At the r2SCAN+rVV10 level, a bilayer of WSiGeN4 (N-Si-N-W-N-Ge-N from the bottom) on WSi2N4 in AbBcBbA AcCbCcA stacking (site letters run upward, cations lowercase and anions uppercase, layers constrained to equal in-plane lattice constants) (remark: not checked against measurements) shows a ΔE vs. AbBcBbA BaAcAaB stacking of 86.90 meV per unit cell, an interlayer separation measured between the facing planes of atoms of 3.484 Å and a potential step (top vacuum minus bottom vacuum) of -553.9 mV.